* Si(CH₃)₂(OH)* → Si(CH₃)₂* + OH* on W(110): rev-vdW-DF2 (remark: this method missed its lab check) activation barrier relative to the adsorbed reactant 0.64 eV
* benzaldehyde adsorbed on hydroxylated anatase TiO2(001), with 4.7 terminal OH per nm², coverage 0.78 × 10¹⁴ cm⁻², molecular state: RPBE-D3//r2SCAN+rVV10 (remark: not checked against measurements; the real surface's reconstruction is left out) E_slab+ads − E_slab − E_ads,free -0.92 eV
* CO(ads) on Ni(111), A = 0.85 nm²: rev-vdW-DF2 (remark: the surface itself rearranges; a forced packing, past saturation) work function for an areal density of 16.5 adsorbates per nm² 7.01 eV, average Bader charge per adsorbate at a coverage of 16.5 nm⁻² -0.24 e
* amorphous phase of InGaZnO₄ (3 K/ps quench), O atom (of a hydroxyl; neighbours Zn at 2.02 Å (which has 4 O), In at 2.15 Å (6 O), In at 2.46 Å (6 O); H at 0.969 Å; 0.97 Å from the defect) at interstitial H (charge +1; as a hydroxyl; nearest metals Zn at 2.4 Å, In at 2.6 Å, In at 2.7 Å, In at 2.8 Å and In at 2.8 Å): HSE06 on r2SCAN geometries (remark: such values missed their lab check; a learned potential made the glass) ¹⁷O QCC (C_Q) -6.11 MHz, EFG asymmetry parameter η 0.46
* SiO₂ model cluster SiF₃-OSi(OH)₃ at the second transition state of its silicon–oxygen bond scission by H₃PO₄ in aqueous medium, 3 further explicit waters, etchant at 1 mol/L, associative path; at this point: Si-O forms: ωB97M-V/SMD//B3LYP-D4 Wiberg bond index of the Si–O bond to the leaving group 0.64, IAO charge on the central Si atom 2.01 e, IAO charge q(O) of the leaving atom -1.03 e, Si-O Wiberg bond order (forming bond) 0.07
* amorphous indium gallium zinc oxide with an atomic ratio of In:Ga:Zn = 4:1:1, In atom (neighbours O at 2.16, 2.18, 2.32, 2.33 and 2.38 Å; H at 1.75 Å; nearest metal In at 3.20 Å; 1.75 Å from the defect) at interstitial H (charge -1; as H on metal; nearest metals In at 1.7 Å, In at 2.1 Å, In at 3.1 Å, Ga at 3.2 Å and Ga at 3.4 Å): r2SCAN (remark: not checked against measurements; a learned potential made the glass; usually not the lowest form at this charge; without the cell's charged background, about 0.2 eV higher per unit of positive charge; with the core hole its sign may differ) initial-state contribution to the In 1s binding energy shift from the average over In atoms in the defect-free film 0.27 eV, In 1s binding energy shift in the initial-state approximation, relative to the same atom without the defect -0.30 eV
* a-SiO₂ with 4.1 OH/nm², reaction O-H* + O-Zr(NMe2)3* → (O)2Zr(NMe2)2* + HNMe2 (later ligand exchange; following O-H* + Zr(NMe2)4 → O-Zr(NMe2)3* + HNMe2; the grafted Zr is bonded to one O of the surface), surface supercell of 1.45 nm²: r2SCAN+rVV10 (remark: one patch of a glass that a learned potential made) zero-point vibrational energy correction to the barrier height -0.08 eV
* orthorhombic Pca2₁ Hf₀.₅Zr₀.₅O₂, (111)-oriented film at +2% epitaxial strain, biaxial, one Hf₁₆Zr₁₆O₆₄ special quasirandom structure, uniform switching through the Pbcm phase, oxygen ions passing through the cation planes: LDA (remark: not checked against measurements) ferroelectric switching barrier 168.3 meV per formula unit, switched charge density along c divided by two (Ps) 69.7 μC/cm2
* H-passivated Ge(110) surface with one H bonded to each top-layer Ge, band of the bend of GeH bonded to three Ge (24 modes per cell), simulation cell of 1.4 nm²: rev-vdW-DF2 intensity-weighted band center in the harmonic approximation 542 1/cm
* otherwise H-covered 4H-SiC(11-20), band of the Si-H stretch of SiH bonded to three C (mixed with the Si-H stretch of SiH3 bonded to C; the lower in wavenumber of 2 such; 2 modes per cell) at the reacting site after the step SiH4(g) → SiH3* + H* (at two bonded surface atoms (bare Si and bare C)), 1.1 nm² cell: rev-vdW-DF2 (remark: the product may have lower forms) intensity-weighted band center in the harmonic approximation 2092 1/cm
* gaseous SnH2(OMe2), name: (dimethyl ether)dihydridotin: binary-encounter-Bethe (BEB) theory on Hartree-Fock orbitals with an ωB97M-V threshold (remark: not checked against measurements) electron-impact TICS at 8 eV 0.0541 Å², electron-impact TICS at 10 eV 0.903 Å², electron-impact TICS at 12 eV 1.91 Å², electron-impact TICS at 15 eV 3.37 Å², electron-impact TICS at 20 eV 5.95 Å², electron-impact TICS at 30 eV 9.56 Å²
* sinoite (disilicon dinitride oxide), O-site S: DD-RSH-CAM FWHM at 300 K of the luminescence from electron capture by a centre of charge +1 0.72 eV